an N vacancy near the interface of SiO2 on Si3N4 (model 2) (within a-Si₃N₄, 1.2 Å beyond interface 2, first shell of 3 Si) was studied in HSE06 (remark: one site in one model), where its net spin moment (charge state -1) equals 0.00 μB and its shortest distance across the vacancy, Si-Si (charge state -1) equals 2.29 Å.
The Ti-vacancy pair (Ti_Si–Va_N) in β-trisilicon tetranitride (3-fold Si-coordinated N site, mean distance 1.74 Å, total magnetic moment 1 μB for q = -2 and 2 μB for q = -3) was studied in DD-r2SCAN (remark: the spin is unsure), where its transition level above valence band (-2/-3) equals 6.10 eV and its transition level below conduction band (-2/-3) equals 0.85 eV.